Calculated properties

Compound  Case  Functional  Remark  Specific resistance added to the clean boundary's [fΩ m²]  Specific resistance [fΩ m²]  Mean electron reflection probability [%]  Landauer conductance per area [×10¹⁵ S/m²]
H at the Σ9 (114)[1-10] symmetric tilt grain boundary in bcc Mo  interstitial, 4.75 solute atoms per nm²  LAK + Landauer transport  the same calculation in r2SCAN missed its lab check on pure metals' clean boundaries  -0.127  0.829  49.5  0.5976